First-principles data

[DFT-HSE06] Sc2RhZn [P4/mmm]: average DOS within approximately ±0.2 eV of the Fermi level = 0.368 states/eV per atom, isotropic shear modulus μ (Hill approximation) = 55.57 GPa, Young's modulus (Voigt–Reuss–Hill average) = 141.7 GPa, elastic constant C11 = 177.3 GPa, elastic constant C12 = 70.93 GPa, elastic constant C13 = 78.93 GPa
[optB86b-vdW] Ra2LaOsO6 [Fm-3m] (remark: not the ground state): average DOS within approximately ±0.2 eV of the Fermi level = 0.251 states/eV per atom, spin polarisation in the vicinity of the Fermi level = 56.12 %, highest spin magnetic moment among all atomic sites = 1.903 Bohr magnetons